Calculated properties

RPBE predicts that Zr diffusion in the Ir bulk (remark: the same calculation in r2SCAN missed its lab check) has a migration energy of the substitutional zirconium–iridium vacancy complex of 2.44 eV.